Computed values

With r²SCAN on r²SCAN+rVV10 geometries, we obtain for reacted AlMe2Cl (split into C2H5Al (on Ta), H (on Ta) and Cl (on Ta)) on bare Ta(110) (coverage 0.81 per nm²) (remark: other products may be lower) a work function with the adsorbate of 4.45 eV. Calculations on the adsorbed product of the step Ru(EtCp)2 → Ru(EtCp)* + EtCp* on 0.25 ML O(fcc)/Ir(111)-(2×2) (coverage = 0.98/nm2) with r²SCAN on r²SCAN+rVV10 geometries (remark: the product may have lower forms) yield a work function with the adsorbate of 3.93 eV.